First-principles data

Compound	Symmetry	Theory	Result
LaPt<sub>2</sub>Cu	R-3m	r²SCAN	nearest-neighbour Pt–Cu distance 2.58 Å; nearest-neighbour La–Pt distance 3.03 Å
Zr<sub>2</sub>TiNi<sub>3</sub>PdAs<sub>4</sub>	Pm	r²SCAN	nearest-neighbour Ni–As distance 2.38 Å; nearest-neighbour Pd–As distance 2.48 Å; nearest-neighbour Ti–As distance 2.49 Å; nearest-neighbour Zr–As distance 2.70 Å; nearest-neighbour Zr–Ni distance 2.72 Å
Y<sub>5</sub>Bi<sub>4</sub>P	I4/m	r²SCAN+rVV10	nearest-neighbour Y–P distance 2.88 Å; nearest-neighbour Y–Bi distance 3.09 Å
SrNiPdSb<sub>2</sub>	P4/nmm	r²SCAN	nearest-neighbour Ni–Sb distance 2.57 Å; nearest-neighbour Pd–Sb distance 2.68 Å; nearest-neighbour Sr–Ni distance 3.40 Å
NaNpCl<sub>5</sub>	C2/c	r²SCAN+U	nearest-neighbour Np–Cl distance 2.56 Å; nearest-neighbour Na–Cl distance 2.78 Å
ZrNi<sub>5</sub>Si	P4/mmm	r²SCAN	nearest-neighbour Ni–Si distance 2.28 Å; nearest-neighbour Zr–Ni distance 2.63 Å
Sr<sub>2</sub>Zn<sub>7</sub>Al	P-4m2	r²SCAN	Zn–Zn nearest-neighbor distance 2.56 Å; nearest-neighbour Zn–Al distance 2.60 Å; nearest-neighbour Sr–Zn distance 3.31 Å
CrTiO<sub>3</sub>(OH)	Pmc2<sub>1</sub>	r²SCAN+U	nearest-neighbour O–H distance 0.97 Å; nearest-neighbour Ti–O distance 1.84 Å; nearest-neighbour Cr–O distance 1.95 Å